Computed values

Formula, Space group, Method, Remark, Hole effective mass (harmonic mean over directions) [mₑ]
AuCrO2, Cmcm, SOGGA, doubtful, 1.393